Calculated properties

a collision-limit estimate on ωB97M(2)//PBE0-D3(BJ) with Lindemann falloff run on the gas-phase reaction Pt(CH3)3Cp → Pt(CH3)2Cp + CH3 (remark: not checked against measurements) finished: common logarithm of an upper bound to k in s⁻¹ at 300 °C, N₂ bath gas at 100 Pa = -2.4